Computed values

- YLaBe2O5 [Cc]: revTPSS (remark: doubtful) me* 1.93 m_0
- InTlF6 [R-3]: PBE0@PBE calculated energy band gap 5.14 eV
- GeSiO4 [Cmmm], (100) surface, 12.1 Å film: PBE E_vac − E_VBM 8.02 eV
- MnV3(010) surface [Cmmm], thickness t = 8.5 Å: PBE (remark: doubtful) average DOS within approximately ±0.2 eV of the Fermi level 1.268 states/eV per atom
- Si6CGe5 [Pmm2], In incorporated on the Si sublattice (site 2 of 4), 1-in-12 replacement: PBE (remark: doubtful) substitution energy E_sub -0.23 eV
- ordered Sn0.25Ge0.5Si0.25O2 [P-1]: SevenNet-l3i5+D3(BJ) (machine-learned potential) bulk modulus 220 GPa
- ZnTe [I-4m2], neutral Zn vacancy, under +1.5% of biaxial strain in the (001) plane, 32-atom cell: PBEsol average outward movement of the atoms coordinating the defect site -0.183 Å, maximum change in position of a host atom 0.185 Å
- Heusler MnCo2Ti: PW91 average DOS within approximately ±0.2 eV of the Fermi level 0.501 states/eV per atom, mean Fermi velocity ⟨vF⟩ 2.890 10⁵ m/s, spin polarisation in the vicinity of the Fermi level 53.23 %, largest local magnetic moment (spin contribution) 3.045 μ_B
- AlIn2As2Sb(010) surface [Imm2], thickness t = 4.3 Å: LDA γ_surf 0.57 J m-2
- CaHCl [P63/mmc], Se substituting for Cl, 1 in 8: LDA (remark: doubtful: the moment doesn't fit the electron count, so bands are partly filled on this k-mesh) total magnetic moment per cell 0.731 μ_B, largest local magnetic moment (spin contribution) 0.125 μ_B
- GeBi2Te4 [R-3m]: HSE06 calculated energy band gap 0.85 eV; vs experiment: band gap 0.18 eV
- ordered Hf0.25Zr0.25Ti0.5O2 [P2]: HSE06 calculated widest DOS gap near the Fermi level EF 4.693 eV, calculated energy gap between occupied and unoccupied states 4.693 eV
- Ga2Al3Sb5 [Imm2]: PBEsol calculated widest DOS gap near the Fermi level EF 0.784 eV, calculated energy gap between occupied and unoccupied states 0.784 eV
- AlSc3YN5 [Cm], neutral interstitial N, 50-atom supercell: r2SCAN total magnetic moment per cell 1 μ_B, largest local magnetic moment (spin contribution) 0.143 μ_B
- ordered Hf0.5Ti0.5SiO4 [Imm2]: PBEsol me* 1.94 m_0
- ordered In0.5Ga0.5Sb(100) surface [Pmn21], thickness t = 8.9 Å: r²SCAN+D4 CBM depth below vacuum 3.78 eV